According to MACE-MPA-0 (machine-learned potential), LaY2Ni9 in R-3m has a volume per atom of 14.8 Å³ per atom. According to r²SCAN, tetragonal Zn3NiZr4 in No. 123 has a volume per atom of 17.8 Å³ per atom. At the PET-OMat-S (machine-learned potential) level, tetragonal Au2SmSi2 in No. 139 shows a volume per atom of 19.0 Å³ per atom. At the SevenNet-0 (machine-learned potential) level, trigonal Ti2TaBa3O9 in No. 164 shows a volume per atom of 13.6 Å³ per atom. According to GGA-PBEsol, orthorhombic GaAlZn4Ag2Se8 in No. 38 has a volume per atom of 23.3 Å³ per atom. According to r²SCAN, tetragonal Ga3Ni4Hf in No. 123 has a volume per atom of 12.9 Å³ per atom. At the r2SCAN+D4 level, orthorhombic Al2InNP2 in No. 44 shows a volume per atom of 18.1 Å³ per atom. According to GGA-PBEsol, CuHg2AlTe3Se in Pc has a volume per atom of 29.0 Å³ per atom. According to OFR2, hexagonal MoNb5C6 in No. 189 has a volume per atom of 11.3 Å³ per atom. According to DFT-LDA, Ti5CuNi2 in I4/mmm has a volume per atom of 13.4 Å³ per atom. At the WC level, SrCaPd2Ag2 in Imm2 shows a volume per atom of 20.3 Å³ per atom. At the r²SCAN level, monoclinic PtIrRaSe2O4 in No. 5 shows a volume per atom of 19.3 Å³ per atom. According to SevenNet-0 (machine-learned potential), monoclinic BaO4 in No. 15 (remark: doubtful: it relaxed to a cell whose proportions differ from the given one's by over 8%) has a volume per atom of 15.4 Å³ per atom. According to GGA-PBEsol, orthorhombic Pb4SrSe5 in No. 71 has a volume per atom of 28.7 Å³ per atom. According to BEEF-vdW, tetragonal AlInRh4Sc2 in No. 123 has a volume per atom of 16.1 Å³ per atom. At the r²SCAN level, monoclinic VTa3B4 in No. 8 shows a volume per atom of 10.8 Å³ per atom.